Calculated properties

According to MACE-MPA-0 (machine-learned potential), gallium phosphide ((001) biaxial strain, ε = +1.5%) has a total energy per atom referenced to zero strain of 3.492 meV atom⁻¹ and a direction-averaged in-plane stress σip (positive for tension) of 1.775 GPa. At the AM05 level, AgCuIn₃ [No. 156] (remark: doubtful: it includes the strain energy of another functional's geometry) shows an E_form of 0.04 eV/atom.